Simulation summary

* molybdenite (moly disulfide) (space group P63/mmc, no. 194), C–Re complex (C_S–Re_Mo), 2H polytype, at the measured lattice, charge 0, Cs symmetry: RPBE length of the defect's C-Re bond 2.027 Å